cotunnite (PbCl2) (Pnma), +3% biaxial strain in the (001) plane / DFT-PBEsol (remark: doubtful) / directionally averaged hole effective mass (harmonic mean) 4.025 mₑ